vdW-DF-cx run on orthorhombic PtCo2Si6(001) (Immm), 5.8 Å thick (remark: doubtful) finished: density of states within about 0.2 eV of the Fermi energy = 0.418 states/eV per atom
r²SCAN+rVV10 run on monoclinic W2MoS4Se2 (Cm), 2D sheet, layer count 1 (remark: doubtful) finished: valence band maximum below the vacuum level = 6.04 eV
GGA-PBE run on AlBNP (P3m1) finished: theoretical direct band gap = 1.302 eV
rVV10 run on In4TeSe2S (Cm), sheet, 2 layers (remark: doubtful) finished: electron affinity = 4.52 eV
PET-OMAD-S (machine-learned potential) run on cubic Hf3TiN4 (Pm-3m), neutral missing Ti atom, vs. pure elements, 32 atoms/cell finished: defect formation energy = 2.14 eV
HSE run on RuAs4 (P21/c), (010) surface, 10.2 Å film (remark: doubtful: the step to a band edge, which was taken from another method's bands, may not hold here) finished: theoretical energy band gap = 0.79 eV
GGA-PBEsol run on monoclinic W3GeSi5(001) (C2), 19.9 Å thick finished: electron work function = 4.41 eV
GGA-PBEsol run on trigonal V2N3 (P-3m1), Mn substituting for vanadium, 1 out of 14 (remark: doubtful) finished: a-axis lattice constant = 2.765 Å, unit cell dimension c = 6.209 Å, average bond length at the dopant site (6 nearest neighbors) = 1.990 Å, per-atom volume change ΔV/V_0 = -0.842 %
GGA-PBEsol run on Cs4RhCuC4 (P-3m1), (11-20) surface, 5.6 Å film finished: mean NN distance = 2.125 Å, z_max − z_min of the slab's atomic positions = 3.726 Å, minimum nearest-neighbour distance = 1.277 Å
GGA-PBE run on Bi6Te6Se2S, sheet finished: electron affinity = 4.48 eV
GGA-PBEsol run on tetragonal WSi2 (I4/mmm), (001) surface, 3.9 Å film finished: surface energy per unit area = 2.69 J/m²
revPBE run on NiAs-type chromium(II) telluride(10-10) (P63/mmc), 3.5 Å thick finished: density of states within about 0.2 eV of the Fermi energy = 0.312 states/eV per atom, electron spin polarization in an energy window around E_F = 86.70 %, largest local magnetic moment (spin contribution) = 4.182 μB